AlCl3 on dmap-precovered Al/Ni-terminated NiAl(110) (2.4 dmap/nm²) (1.64 nm² cell, dmap: 1-dimethylamino-2-propoxide) was studied in rev-vdW-DF2 (remark: the layer has a lower arrangement that the search missed), where its Bader net charge Q_ads equals -0.27 e, its adsorption-induced work function change equals 0.16 eV and its highest harmonic vibrational frequency of the adsorbate equals 402 1/cm. CCCC(CF)O adsorbed on Al/Cu-terminated η2-CuAl(001) (axes b < c < a) was studied in rev-vdW-DF2 (remark: the surface itself rearranges), where its Bader net charge Q_ads equals -3.49 e, its adsorption-induced work function change at a coverage of one adsorbate per 1.23 nm² equals 0.86 eV and its highest harmonic vibrational frequency of the adsorbate equals 1813 1/cm. SiHCl2 adsorbed on I-precovered (5.9 nm⁻²) Si-terminated Mo3Si(110) (cell cross-section 1.35 nm^2) was studied in rev-vdW-DF2 (remark: an adsorbed state may be short-lived), where its Bader net charge Q_ads equals -0.42 e, its adsorption-induced work function change equals 0.29 eV and its highest harmonic vibrational frequency of the adsorbate equals 2140 1/cm. Within rev-vdW-DF2, SiH3SiH2SiH2 adsorbed on Si-terminated CoSi2(111) precovered with 0.7 iPr-dad per nm² (1.49 nm² cell, iPr-dad: 1,4-diisopropyl-1,4-diazabutadiene) (remark: an adsorbed state may be short-lived) is found to have a Bader net charge Q_ads of -0.07 e, an adsorption-induced work function change of 0.24 eV and a highest harmonic vibrational frequency of the adsorbate of 2142 1/cm. SiH3SiH2 adsorbed on Ru/Si-terminated CsCl-type RuSi(110) precovered with 2.1 tmm per nm² (0.97 nm² cell, tmm: trimethylenemethane) was studied in rev-vdW-DF2 (remark: a bond is so stretched that an adsorbate may be little more than its pieces), where its Bader net charge Q_ads equals 0.31 e, its adsorption-induced work function change equals 0.10 eV and its highest harmonic vibrational frequency of the adsorbate equals 2110 1/cm. Within rev-vdW-DF2, Rh(CH2CHCH2) adsorbed on silicon-terminated RhSi(011) with the MnP structure (lattice axes b < a < c) and a precoverage of 6.3 Cl per nm² (cell cross-section 1.58 nm^2) is found to have a Bader net charge Q_ads of -0.27 e, an adsorption-induced work function change of -0.31 eV and a highest harmonic vibrational frequency of the adsorbate of 3125 1/cm. Ir(C2H4) adsorbed on Ir(111) with an N precoverage of 5.8 nm⁻² (cell cross-section 1.03 nm^2) was studied in rev-vdW-DF2, where its Bader net charge Q_ads equals 0.75 e, its adsorption-induced work function change equals -1.07 eV and its highest harmonic vibrational frequency of the adsorbate equals 3115 1/cm. CoCp2 adsorbed on amorphous HfO2 with 6.7 F per nm² (coverage 0.84 × 10¹⁴ cm⁻², molecular state) was studied in r2SCAN+rVV10 (remark: one small patch, and a learned potential made the glass; the surface is metastable, as it has a lower form), where its sum of the net atomic Bader charges over the adsorbate equals 0.09 e, its vacuum level shift ΔE_vac due to adsorption equals -0.79 eV and its size of the Hirshfeld-partitioned spin moment on the adsorbed species equals 0.96 μ_B.